At the LAK on r2SCAN geometries level, an O atom (neighbours Ga at 1.81 Å (which has 3 O), Zn at 1.96 Å (4 O), In at 2.20 Å (5 O); 1.99 Å from the defect) at an O vacancy (charge +1; the missing O was bonded to 3 Ga; nearest metals Ga at 1.8 Å, Ga at 2.0 Å, Ga at 2.4 Å, Ga at 2.8 Å and Zn at 3.4 Å) in amorphous InGaZnO4 cooled from the melt at 3 K/ps (remark: not checked against measurements; a learned potential made the glass; this form is never the stable one in HSE06) shows a Fermi contact coupling A_iso of ¹⁷O of -32.9 MHz, a smallest-magnitude ¹⁷O A-tensor principal component of -18.0 MHz, a ¹⁷O hyperfine tensor eigenvalue of second-largest magnitude of -18.7 MHz and a ¹⁷O HFC tensor principal value of greatest magnitude of -62.0 MHz.

According to HSE06 on r2SCAN geometries, an O atom (neighbours Ga at 1.83 Å (which has 5 O), In at 2.08 Å (4 O), In at 2.18 Å (6 O); 3.08 Å from the defect) at an O vacancy (charge +1; the missing O was bonded to 4 In; nearest metals In at 1.9 Å, In at 2.2 Å, In at 2.3 Å, In at 2.4 Å and Ga at 3.4 Å) in amorphous In-Ga-Zn oxide (In:Ga:Zn = 3:1:2) (remark: not checked against measurements; a learned potential made the glass; it may ionize in a larger cell) has a Fermi contact coupling A_iso of ¹⁷O of -37.8 MHz, a smallest-magnitude ¹⁷O A-tensor principal component of -24.8 MHz, a ¹⁷O hyperfine tensor eigenvalue of second-largest magnitude of -25.1 MHz and a ¹⁷O HFC tensor principal value of greatest magnitude of -63.5 MHz.

According to LAK on r2SCAN geometries, an O atom (neighbours In at 2.11 Å (which has 7 O), In at 2.13 Å (5 O), In at 2.17 Å (4 O), In at 2.27 Å (7 O); 2.96 Å from the defect) at an O vacancy (charge +1; the missing O was bonded to 3 In and 1 Ga; nearest metals In at 2.1 Å, In at 2.2 Å, In at 2.5 Å, Ga at 3.2 Å and Ga at 3.2 Å) in amorphous indium-gallium oxide (1:1 In:Ga) (remark: not checked against measurements; a learned potential made the glass; this form is never the stable one in HSE06) has a Fermi contact coupling A_iso of ¹⁷O of -77.0 MHz, a smallest-magnitude ¹⁷O A-tensor principal component of -66.0 MHz, a ¹⁷O hyperfine tensor eigenvalue of second-largest magnitude of -66.0 MHz and a ¹⁷O HFC tensor principal value of greatest magnitude of -99.0 MHz.

At the LAK on r2SCAN geometries level, an O atom (neighbours Ga at 1.82 Å (which has 3 O), Zn at 1.88 Å (3 O), Zn at 1.94 Å (4 O); 3.16 Å from the defect) at an O vacancy holding one H (charge 0; as H on metal; the missing O was bonded to 1 Ga and 3 Zn; nearest metals Ga at 1.8 Å, Zn at 1.9 Å, Zn at 2.4 Å, Zn at 2.7 Å and Ga at 2.9 Å) in non-crystalline In–Ga–Zn oxide with [In]:[Ga]:[Zn] = 1:3:6 (remark: not checked against measurements; a learned potential made the glass; it may ionize in a larger cell; this form is never the stable one in HSE06) shows a Fermi contact coupling A_iso of ¹⁷O of -80.0 MHz, a smallest-magnitude ¹⁷O A-tensor principal component of -66.0 MHz, a ¹⁷O hyperfine tensor eigenvalue of second-largest magnitude of -66.0 MHz and a ¹⁷O HFC tensor principal value of greatest magnitude of -107 MHz.

According to LAK on r2SCAN geometries, an O atom (neighbours Ga at 1.83 Å (which has 4 O), Ga at 1.86 Å (3 O), Zn at 2.07 Å (4 O); 2.73 Å from the defect) at an O vacancy (charge +1; the missing O was bonded to 3 Ga; nearest metals Ga at 1.6 Å, Ga at 1.9 Å, Ga at 2.2 Å, Zn at 3.4 Å and Ga at 3.5 Å) in amorphous Ga-Zn oxide (Ga:Zn = 2:1) (remark: not checked against measurements; a learned potential made the glass; this form is never the stable one in HSE06) has a Fermi contact coupling A_iso of ¹⁷O of -34.5 MHz, a smallest-magnitude ¹⁷O A-tensor principal component of -23.5 MHz, a ¹⁷O hyperfine tensor eigenvalue of second-largest magnitude of -23.7 MHz and a ¹⁷O HFC tensor principal value of greatest magnitude of -56.3 MHz.

According to r2SCAN, an O atom (neighbours Ga at 1.87 Å (which has 4 O), In at 2.11 Å (3 O), In at 2.17 Å (5 O); 3.24 Å from the defect) at an O vacancy (charge +1; the missing O was bonded to 1 In and 2 Ga; nearest metals In at 1.6 Å, Ga at 2.6 Å, Ga at 3.1 Å, Zn at 3.3 Å and Ga at 3.4 Å) in non-crystalline In–Ga–Zn oxide with [In]:[Ga]:[Zn] = 1:4:1 (remark: not checked against measurements; a learned potential made the glass; this form is never the stable one in HSE06) has a Fermi contact coupling A_iso of ¹⁷O of -60.3 MHz, a smallest-magnitude ¹⁷O A-tensor principal component of -52.0 MHz, a ¹⁷O hyperfine tensor eigenvalue of second-largest magnitude of -52.5 MHz and a ¹⁷O HFC tensor principal value of greatest magnitude of -76.5 MHz.

At the HSE06 on r2SCAN geometries level, an O atom (neighbours In at 2.22 Å (which has 4 O), In at 2.23 Å (5 O), In at 2.28 Å (5 O), In at 2.48 Å (6 O); 2.76 Å from the defect) at an O vacancy holding one H (charge 0; as H on metal; the missing O was bonded to 4 In; nearest metals In at 1.9 Å, In at 2.3 Å, Zn at 2.6 Å, In at 2.8 Å and In at 2.9 Å) in non-crystalline In–Ga–Zn oxide with [In]:[Ga]:[Zn] = 10:1:1 (remark: not checked against measurements; a learned potential made the glass; it may ionize in a larger cell; this form is never the stable one in HSE06) shows a Fermi contact coupling A_iso of ¹⁷O of -50.3 MHz, a smallest-magnitude ¹⁷O A-tensor principal component of -34.0 MHz, a ¹⁷O hyperfine tensor eigenvalue of second-largest magnitude of -34.6 MHz and a ¹⁷O HFC tensor principal value of greatest magnitude of -82.2 MHz.

According to HSE06 on r2SCAN geometries, an O atom (neighbours Ga at 1.87 Å (which has 4 O), Zn at 2.01 Å (5 O), In at 2.14 Å (4 O); 5.27 Å from the defect) at an O vacancy holding one H (charge 0; as H on metal; the missing O was bonded to 2 Ga and 1 Zn; nearest metals Ga at 1.9 Å, Zn at 1.9 Å, Ga at 2.5 Å, Ga at 3.2 Å and In at 3.4 Å) in non-crystalline In–Ga–Zn oxide with [In]:[Ga]:[Zn] = 1:3:2 (remark: not checked against measurements; a learned potential made the glass; this form is never the stable one in HSE06) has a Fermi contact coupling A_iso of ¹⁷O of -110 MHz, a smallest-magnitude ¹⁷O A-tensor principal component of -92.0 MHz, a ¹⁷O hyperfine tensor eigenvalue of second-largest magnitude of -92.0 MHz and a ¹⁷O HFC tensor principal value of greatest magnitude of -147 MHz.

According to HSE06 on r2SCAN geometries, an O atom (neighbours Ga at 1.87 Å (which has 4 O), Ga at 1.88 Å (3 O), Zn at 2.08 Å (4 O), Zn at 2.23 Å (5 O); 3.48 Å from the defect) at an O vacancy holding one H (charge 0; as H on metal; the missing O was bonded to 3 Ga; nearest metals Ga at 1.7 Å, Ga at 2.2 Å, Ga at 2.4 Å, Ga at 3.1 Å and Zn at 3.5 Å) in amorphous Ga-Zn oxide (Ga:Zn = 5:1) (remark: not checked against measurements; a learned potential made the glass; this form is never the stable one in HSE06) has a Fermi contact coupling A_iso of ¹⁷O of -101 MHz, a smallest-magnitude ¹⁷O A-tensor principal component of -89.0 MHz, a ¹⁷O hyperfine tensor eigenvalue of second-largest magnitude of -89.0 MHz and a ¹⁷O HFC tensor principal value of greatest magnitude of -123 MHz.

At the HSE06 on r2SCAN geometries level, an O atom (neighbours Zn at 1.92 Å (which has 4 O), Zn at 1.93 Å (5 O), Zn at 1.99 Å (4 O), Zn at 2.07 Å (4 O); 2.49 Å from the defect) at interstitial H (charge 0; as H on metal; nearest metals Zn at 1.7 Å, Zn at 2.4 Å, Ga at 2.6 Å, Zn at 2.9 Å and Ga at 3.0 Å) in amorphous Ga-Zn oxide (Ga:Zn = 1:1) (remark: a learned potential made the glass; this form is never the stable one in HSE06) shows a Fermi contact coupling A_iso of ¹⁷O of -41.4 MHz, a smallest-magnitude ¹⁷O A-tensor principal component of -20.5 MHz, a ¹⁷O hyperfine tensor eigenvalue of second-largest magnitude of -20.7 MHz and a ¹⁷O HFC tensor principal value of greatest magnitude of -83.0 MHz.

According to HSE06 on r2SCAN geometries, an O atom (neighbours Ga at 1.81 Å (which has 3 O), In at 2.07 Å (5 O), In at 2.16 Å (5 O); 2.71 Å from the defect) at an O vacancy (charge +1; the missing O was bonded to 1 In and 2 Ga; nearest metals Ga at 1.8 Å, In at 2.3 Å, Ga at 3.0 Å, Zn at 3.1 Å and Ga at 3.4 Å) in non-crystalline In–Ga–Zn oxide with [In]:[Ga]:[Zn] = 1:1:2 (remark: not checked against measurements; a learned potential made the glass; it may ionize in a larger cell; this form is never the stable one in HSE06) has a Fermi contact coupling A_iso of ¹⁷O of -114 MHz, a smallest-magnitude ¹⁷O A-tensor principal component of -100 MHz, a ¹⁷O hyperfine tensor eigenvalue of second-largest magnitude of -101 MHz and a ¹⁷O HFC tensor principal value of greatest magnitude of -140 MHz.

At the HSE06 on r2SCAN geometries level, an O atom (neighbours Ga at 1.84 Å (which has 4 O), Zn at 1.95 Å (3 O), In at 2.10 Å (5 O); 2.49 Å from the defect) at an O vacancy holding two H (charge +1; as two H on metals; the missing O was bonded to 4 Zn; nearest metals Zn at 1.8 Å, Zn at 1.9 Å, Zn at 1.9 Å, Zn at 2.1 Å and Ga at 3.5 Å) in non-crystalline In–Ga–Zn oxide with [In]:[Ga]:[Zn] = 5:1:6 (remark: a learned potential made the glass; the structure isn't a minimum in HSE06; this form is never the stable one in HSE06) shows a Fermi contact coupling A_iso of ¹⁷O of -13.9 MHz, a smallest-magnitude ¹⁷O A-tensor principal component of -7.4 MHz, a ¹⁷O hyperfine tensor eigenvalue of second-largest magnitude of -7.4 MHz and a ¹⁷O HFC tensor principal value of greatest magnitude of -26.9 MHz.

According to r2SCAN, an O atom (neighbours Ga at 1.96 Å (which has 4 O), Ga at 2.01 Å (5 O), In at 2.14 Å (6 O), In at 2.48 Å (6 O); 2.43 Å from the defect) at an O vacancy (charge +1; the missing O was bonded to 3 Ga; nearest metals Ga at 1.6 Å, Ga at 1.9 Å, Ga at 2.2 Å, In at 3.2 Å and Ga at 3.7 Å) in amorphous indium-gallium oxide (1:2 In:Ga) (remark: not checked against measurements; a learned potential made the glass; this form is never the stable one in HSE06) has a Fermi contact coupling A_iso of ¹⁷O of -58.7 MHz, a smallest-magnitude ¹⁷O A-tensor principal component of -51.1 MHz, a ¹⁷O hyperfine tensor eigenvalue of second-largest magnitude of -51.3 MHz and a ¹⁷O HFC tensor principal value of greatest magnitude of -73.7 MHz.

At the HSE06 on r2SCAN geometries level, an O atom (neighbours Ga at 1.85 Å (which has 3 O), Ga at 1.88 Å (4 O), Zn at 2.01 Å (4 O); 2.07 Å from the defect) at an O vacancy (charge +1; the missing O was bonded to 1 Ga and 3 Zn; nearest metals Ga at 1.6 Å, Zn at 2.3 Å, Zn at 2.4 Å, Zn at 2.5 Å and Ga at 3.5 Å) in amorphous gallium-zinc oxide (1:2 Ga:Zn) (remark: not checked against measurements; a learned potential made the glass; this form is never the stable one in HSE06) shows a Fermi contact coupling A_iso of ¹⁷O of -24.5 MHz, a smallest-magnitude ¹⁷O A-tensor principal component of -15.4 MHz, a ¹⁷O hyperfine tensor eigenvalue of second-largest magnitude of -15.7 MHz and a ¹⁷O HFC tensor principal value of greatest magnitude of -42.5 MHz.

At the LAK on r2SCAN geometries level, an O atom (neighbours Ga at 1.90 Å (which has 4 O), Ga at 1.99 Å (4 O), Ga at 2.08 Å (6 O), Ga at 2.09 Å (5 O); 2.26 Å from the defect) at an O vacancy (charge +1; the missing O was bonded to 3 Ga; nearest metals Ga at 1.7 Å, Ga at 1.9 Å, Ga at 2.0 Å, Ga at 3.1 Å and Ga at 3.4 Å) in amorphous Ga2O3 (remark: not checked against measurements; a learned potential made the glass; this form is never the stable one in HSE06) shows a Fermi contact coupling A_iso of ¹⁷O of -148 MHz, a smallest-magnitude ¹⁷O A-tensor principal component of -129 MHz, a ¹⁷O hyperfine tensor eigenvalue of second-largest magnitude of -130 MHz and a ¹⁷O HFC tensor principal value of greatest magnitude of -185 MHz.

According to HSE06 on r2SCAN geometries, an O atom (neighbours Zn at 1.93 Å (which has 4 O), In at 2.09 Å (5 O), In at 2.23 Å (6 O); H at 2.02 Å; 2.02 Å from the defect) with the most spin in its sphere at interstitial H (charge 0; as H on metal; nearest metals Zn at 1.8 Å, Ga at 2.2 Å, In at 2.5 Å, Ga at 3.2 Å and Ga at 3.4 Å) in non-crystalline In–Ga–Zn oxide with [In]:[Ga]:[Zn] = 2:3:1 (remark: a learned potential made the glass; the structure isn't a minimum in HSE06; this form is never the stable one in HSE06) has a Fermi contact coupling A_iso of ¹⁷O of -71.0 MHz, a smallest-magnitude ¹⁷O A-tensor principal component of -13.0 MHz, a ¹⁷O hyperfine tensor eigenvalue of second-largest magnitude of -16.0 MHz and a ¹⁷O HFC tensor principal value of greatest magnitude of -183 MHz.

At the HSE06 on r2SCAN geometries level, an O atom (neighbours Zn at 1.85 Å (which has 3 O), Zn at 1.89 Å (4 O), Zn at 1.89 Å (4 O); 3.14 Å from the defect) at interstitial H (charge 0; as H on metal; nearest metals Zn at 1.7 Å, Zn at 1.8 Å, Zn at 3.1 Å, Zn at 3.3 Å and Ga at 3.3 Å) in amorphous gallium-zinc oxide (1:5 Ga:Zn) (remark: a learned potential made the glass; the structure isn't a minimum in HSE06; this form is never the stable one in HSE06) shows a Fermi contact coupling A_iso of ¹⁷O of -9.4 MHz, a smallest-magnitude ¹⁷O A-tensor principal component of 4.2 MHz, a ¹⁷O hyperfine tensor eigenvalue of second-largest magnitude of 4.9 MHz and a ¹⁷O HFC tensor principal value of greatest magnitude of -37.1 MHz.

According to HSE06 on r2SCAN geometries, an O atom (neighbours Ga at 1.84 Å (which has 4 O), Ga at 1.99 Å (5 O), In at 2.19 Å (5 O); H at 1.93 Å; 1.93 Å from the defect) at interstitial H (charge 0; as H on metal; nearest metals Ga at 2.1 Å, Ga at 2.2 Å, Ga at 2.9 Å, Ga at 2.9 Å and In at 3.1 Å) in amorphous indium-gallium oxide (1:5 In:Ga) (remark: a learned potential made the glass; the structure isn't a minimum in HSE06; this form is never the stable one in HSE06) has a Fermi contact coupling A_iso of ¹⁷O of -66.0 MHz, a smallest-magnitude ¹⁷O A-tensor principal component of -32.0 MHz, a ¹⁷O hyperfine tensor eigenvalue of second-largest magnitude of -33.0 MHz and a ¹⁷O HFC tensor principal value of greatest magnitude of -133 MHz.

According to HSE06 on r2SCAN geometries, an O atom (neighbours Zn at 1.91 Å (which has 4 O), In at 2.20 Å (5 O), In at 2.21 Å (6 O), In at 2.26 Å (4 O); 1.77 Å from the defect) at an O vacancy (charge +1; the missing O was bonded to 1 In and 3 Zn; nearest metals Zn at 1.7 Å, In at 1.8 Å, Zn at 2.2 Å, Zn at 2.7 Å and In at 3.2 Å) in amorphous indium-zinc oxide (1:2 In:Zn) (remark: not checked against measurements; a learned potential made the glass; it may ionize in a larger cell; this form is never the stable one in HSE06) has a Fermi contact coupling A_iso of ¹⁷O of -109 MHz, a smallest-magnitude ¹⁷O A-tensor principal component of -100 MHz, a ¹⁷O hyperfine tensor eigenvalue of second-largest magnitude of -100 MHz and a ¹⁷O HFC tensor principal value of greatest magnitude of -129 MHz.

At the r2SCAN level, an O atom (neighbours Ga at 1.83 Å (which has 3 O), In at 2.10 Å (6 O), In at 2.21 Å (5 O); 3.01 Å from the defect) at an O vacancy (charge +1; the missing O was bonded to 2 In, 1 Ga and 1 Zn; nearest metals Ga at 1.6 Å, In at 2.2 Å, In at 2.3 Å, Zn at 2.6 Å and Ga at 3.2 Å) in non-crystalline In–Ga–Zn oxide with [In]:[Ga]:[Zn] = 3:1:1 (remark: not checked against measurements; a learned potential made the glass; the structure isn't a minimum in HSE06; it may ionize in a larger cell; this form is never the stable one in HSE06) shows a Fermi contact coupling A_iso of ¹⁷O of -44.4 MHz, a smallest-magnitude ¹⁷O A-tensor principal component of -35.9 MHz, a ¹⁷O hyperfine tensor eigenvalue of second-largest magnitude of -36.0 MHz and a ¹⁷O HFC tensor principal value of greatest magnitude of -61.1 MHz.

According to LAK on r2SCAN geometries, an O atom (neighbours Ga at 1.93 Å (which has 4 O), In at 2.07 Å (4 O), In at 2.27 Å (6 O), In at 2.51 Å (6 O); 3.47 Å from the defect) at an O vacancy (charge +1; the missing O was bonded to 3 In and 2 Zn; nearest metals In at 2.4 Å, Zn at 2.4 Å, In at 2.5 Å, Zn at 2.5 Å and In at 2.6 Å) in amorphous In-Ga-Zn oxide (In:Ga:Zn = 4:1:1) (remark: not checked against measurements; a learned potential made the glass; it may ionize in a larger cell; this form is never the stable one in HSE06) has a Fermi contact coupling A_iso of ¹⁷O of -42.1 MHz, a smallest-magnitude ¹⁷O A-tensor principal component of -32.0 MHz, a ¹⁷O hyperfine tensor eigenvalue of second-largest magnitude of -32.6 MHz and a ¹⁷O HFC tensor principal value of greatest magnitude of -61.5 MHz.

According to r2SCAN, an O atom (neighbours Zn at 2.01 Å (which has 4 O), In at 2.14 Å (6 O), In at 2.16 Å (5 O), Ga at 2.32 Å (4 O); 2.41 Å from the defect) at an O vacancy (charge +1; the missing O was bonded to 1 In, 1 Ga and 2 Zn; nearest metals Ga at 1.9 Å, Zn at 2.2 Å, Zn at 2.2 Å, In at 2.4 Å and In at 3.5 Å) in non-crystalline In–Ga–Zn oxide with [In]:[Ga]:[Zn] = 3:2:1 (remark: not checked against measurements; a learned potential made the glass; it may ionize in a larger cell; this form is never the stable one in HSE06) has a Fermi contact coupling A_iso of ¹⁷O of -83.0 MHz, a smallest-magnitude ¹⁷O A-tensor principal component of -66.0 MHz, a ¹⁷O hyperfine tensor eigenvalue of second-largest magnitude of -67.0 MHz and a ¹⁷O HFC tensor principal value of greatest magnitude of -115 MHz.

According to HSE06 on r2SCAN geometries, an O atom (neighbours In at 2.16 Å (which has 6 O), In at 2.17 Å (5 O), In at 2.30 Å (5 O), In at 2.34 Å (6 O); 3.08 Å from the defect) at an O vacancy (charge +1; the missing O was bonded to 1 In and 2 Zn; nearest metals Zn at 1.8 Å, In at 2.0 Å, Zn at 2.3 Å, In at 3.1 Å and In at 3.6 Å) in amorphous In-Zn oxide (In:Zn = 5:1) (remark: not checked against measurements; a learned potential made the glass; it may ionize in a larger cell; this form is never the stable one in HSE06) has a Fermi contact coupling A_iso of ¹⁷O of -53.0 MHz, a smallest-magnitude ¹⁷O A-tensor principal component of -45.2 MHz, a ¹⁷O hyperfine tensor eigenvalue of second-largest magnitude of -45.4 MHz and a ¹⁷O HFC tensor principal value of greatest magnitude of -68.4 MHz.

According to LAK on r2SCAN geometries, an O atom (neighbours Ga at 1.97 Å (which has 5 O), Ga at 2.07 Å (4 O), Zn at 2.14 Å (4 O), In at 2.14 Å (4 O); 2.35 Å from the defect) with the most spin in its sphere at an O vacancy (charge +1; the missing O was bonded to 1 In, 1 Ga and 1 Zn; nearest metals Ga at 1.7 Å, Zn at 1.9 Å, In at 2.1 Å, Zn at 3.3 Å and In at 3.4 Å) in non-crystalline In–Ga–Zn oxide with [In]:[Ga]:[Zn] = 2:1:2 (remark: not checked against measurements; a learned potential made the glass; this form is never the stable one in HSE06) has a Fermi contact coupling A_iso of ¹⁷O of -103 MHz, a smallest-magnitude ¹⁷O A-tensor principal component of -88.0 MHz, a ¹⁷O hyperfine tensor eigenvalue of second-largest magnitude of -88.0 MHz and a ¹⁷O HFC tensor principal value of greatest magnitude of -134 MHz.

At the LAK on r2SCAN geometries level, an O atom (neighbours Zn at 1.97 Å (which has 5 O), In at 2.09 Å (5 O), Zn at 2.10 Å (5 O), In at 2.22 Å (5 O); 2.57 Å from the defect) at interstitial H (charge 0; as H on metal; nearest metals Zn at 1.7 Å, In at 2.0 Å, Zn at 2.7 Å, In at 2.8 Å and Zn at 3.2 Å) in non-crystalline In–Ga–Zn oxide with [In]:[Ga]:[Zn] = 1:1:4 (remark: a learned potential made the glass; the structure isn't a minimum in HSE06; this form is never the stable one in HSE06) shows a Fermi contact coupling A_iso of ¹⁷O of -14.1 MHz, a smallest-magnitude ¹⁷O A-tensor principal component of 2.0 MHz, a ¹⁷O hyperfine tensor eigenvalue of second-largest magnitude of 2.2 MHz and a ¹⁷O HFC tensor principal value of greatest magnitude of -46.6 MHz.

According to LAK on r2SCAN geometries, an O atom (neighbours Ga at 1.86 Å (which has 3 O), Zn at 2.02 Å (5 O), In at 2.39 Å (6 O), In at 2.41 Å (6 O); 2.91 Å from the defect) at an O vacancy (charge +1; the missing O was bonded to 1 In, 1 Ga and 2 Zn; nearest metals Ga at 1.8 Å, Zn at 2.2 Å, Zn at 2.3 Å, In at 2.5 Å and Zn at 3.5 Å) in non-crystalline In–Ga–Zn oxide with [In]:[Ga]:[Zn] = 2:1:3 (remark: not checked against measurements; a learned potential made the glass; this form is never the stable one in HSE06) has a Fermi contact coupling A_iso of ¹⁷O of -38.7 MHz, a smallest-magnitude ¹⁷O A-tensor principal component of -27.7 MHz, a ¹⁷O hyperfine tensor eigenvalue of second-largest magnitude of -28.0 MHz and a ¹⁷O HFC tensor principal value of greatest magnitude of -60.5 MHz.